Simulation summary

SrZnOTe (P63mc), carriers: holes / PBEsol, with the gap widened to HSE06's / electronic part of the relative permittivity after widening the bandgap to that of HSE06 5.5 / static dielectric constant with the band gap corrected to the HSE06 value 12.0